- Rh(acac)(cod) adsorbed on Rh(111) precovered with 23.5 B per nm², 1.57 nm² cell, acac: acetylacetonate, cod: 1,5-cyclooctadiene: rev-vdW-DF2 (remark: this method missed its lab check on clean surfaces; the surface itself rearranges; an adsorbed state may be short-lived; the layer has a lower arrangement that the search missed; the search may have missed a lower arrangement of the layer) adsorbate binding energy (negative = attractive) -2.63 eV
- adsorbed Cl$_2$ on fluorinated bixbyite-phase Y$_2$O$_3$(111) with a bridging F density of 3.1 nm⁻², molecularly adsorbed at 0.52 per nm²: r2SCAN+rVV10 (remark: not checked against measurements; partly dissociated, with a bond stretched by over 18%; at best metastable, as a reacted form is lower in r2SCAN+rVV10) electronic adsorption energy ΔE$_{ads}$, exothermic negative -0.99 eV